MnVAs (P4/nmm, No. 129) by r2SCAN -> magnitude of e²qQ/h at the Mn site 30.5 MHz, highest Mn NQR frequency 9.15 MHz, principal component of the electric field gradient at the arsenic site -5.54 ×10²¹ V/m², asymmetry parameter η of the As EFG tensor 0.00, magnitude of e²qQ/h at the As site 41.7 MHz, highest As NQR frequency 20.8 MHz